Compound & Symmetry & Theory & Shear modulus of elasticity [GPa] & Modulus of elasticity [GPa] \\
\hline
Lu24Cu7MnO48 & P-1 & r2SCAN+U & 75 & 196 \\
intermetallic YNiGa$_{2}$ & Cmcm & r²SCAN & 56 & 141 \\